Simulation summary

BeAl₂SiN₄ [No. 121] by PBEsol -> calculated band gap Eg 3.28 eV